First-principles data

With DFT (r2SCAN), we obtain for the vacancy-fluorine pair (V_Si–F_O) in α-quartz O₂Si (charge -2, C1 symmetry, local vibrational mode: the only one, mainly a stretch of Si-F, in a phonon gap) (remark: its lab check passed, but had no case like this) an isotope shift of the harmonic wavenumber (³⁰Si in place of ²⁸Si at a Si 1.57 Å from the defect's F) of -13.4 cm-1.
Calculations on the oxygen-nitrogen pair (Oᵢ–N_Si) in diamond cubic Si (charge +1, Cs symmetry, local vibrational mode: the highest of 3, an asymmetric Si-O-Si stretch) with DFT (r2SCAN) yield an isotope shift of the harmonic wavenumber (¹⁸O in place of ¹⁶O at the defect's O) of -49.4 cm-1.
With DFT (r2SCAN), we obtain for the hydrogen-chlorine pair (Hᵢ–Cl_O) in alpha-Al₂O₃ (space group No. 167) (charge +2, C1 symmetry, local vibrational mode: the 2nd highest of 3, a bend or wag of H across its bond to O) an isotope shift of the harmonic wavenumber (D in place of the defect's H) of -330.1 cm-1, a harmonic H/D wavenumber ratio (D in place of the defect's H) of 1.353 and an isotope shift of the harmonic wavenumber (¹⁸O in place of ¹⁶O at an O 0.99 Å from the defect's H) of -2.4 cm-1.
With DFT (r2SCAN), we obtain for Si on Hf's site next to interstitial N in monoclinic HfO2 (space group P21/c) (charge -1, at a 4-fold site of O, C1 symmetry, local vibrational mode: the 4th highest of 4, shared by the defect's Si and N) (remark: its lab check passed, but had no case like this; may lie within the host's longitudinal optical band) an isotope shift of the harmonic wavenumber (³⁰Si in place of ²⁸Si at the defect's Si) of -6.1 cm-1 and an isotope shift of the harmonic wavenumber (¹⁵N in place of ¹⁴N at the defect's N) of -11.8 cm-1.
Calculations on the carbon-magnesium pair (Cᵢ–Mg_Si) in 4H-CSi (4H polytype, charge -2, Cs symmetry, local vibrational mode: the highest of 3, mainly a stretch of C-C) with DFT (r2SCAN) yield an isotope shift of the harmonic wavenumber (¹³C in place of ¹²C at the defect's C) of -30.8 cm-1 and an isotope shift of the harmonic wavenumber (¹³C in place of ¹²C at a C 1.33 Å from the defect's C) of -30.6 cm-1.
Calculations on the hydrogen-vacancy pair (Hᵢ–V_Zr) in monoclinic ordered Hf₀.₅Zr₀.₅O₂ (space group No. 7) (polar orthorhombic phase, Hf and Zr in alternate (001) planes, charge -1, C1 symmetry, local vibrational mode: the highest of 3, mainly a stretch of O-H) with DFT (r2SCAN) yield an isotope shift of the harmonic wavenumber (D in place of the defect's H) of -960.6 cm-1, a harmonic H/D wavenumber ratio (D in place of the defect's H) of 1.374 and an isotope shift of the harmonic wavenumber (¹⁸O in place of ¹⁶O at an O 0.98 Å from the defect's H) of -11.4 cm-1.
With DFT (r2SCAN), we obtain for P on N's site next to interstitial H in wurtzite GaN (space group P63mc) (charge +1, Cs symmetry, local vibrational mode: the highest of 6 found about its light atoms, mainly a stretch of N-H) (remark: the structure may be metastable in r2SCAN) an isotope shift of the harmonic wavenumber (D in place of the defect's H) of -893.7 cm-1, a harmonic H/D wavenumber ratio (D in place of the defect's H) of 1.371 and an isotope shift of the harmonic wavenumber (¹⁵N in place of ¹⁴N at an N 1.02 Å from the defect's H) of -6.7 cm-1.
With DFT (r2SCAN), we obtain for C on O's site next to C on O's site in monoclinic ZrO2 (space group P21/c) (charge +4, at a 3-fold site of O, C1 symmetry, local vibrational mode: the highest of 3, shared by the defect's C and C) (remark: its lab check passed, but had no case like this) an isotope shift of the harmonic wavenumber (¹³C in place of ¹²C at both of the defect's C) of -60.4 cm-1.
With DFT (r2SCAN), we obtain for the silicon-germanium pair (Si_N–Ge_Si) in beta-N₄Si₃ (charge +3, Cs symmetry, local vibrational mode: the 2nd highest of 4, mostly of atoms other than the defect's Si, in a phonon gap) (remark: its lab check passed, but had no case like this) an isotope shift of the harmonic wavenumber (³⁰Si in place of ²⁸Si at the defect's Si) of -1.1 cm-1.
Calculations on the oxygen-hydrogen pair (Oᵢ–Hᵢ) in bixbyite In₂O₃ (space group No. 206) (charge +1, C1 symmetry, local vibrational mode: the 2nd highest of 4, a bend or wag of H across its bond to O) with DFT (r2SCAN) yield an isotope shift of the harmonic wavenumber (D in place of the defect's H) of -392.1 cm-1 and a harmonic H/D wavenumber ratio (D in place of the defect's H) of 1.404.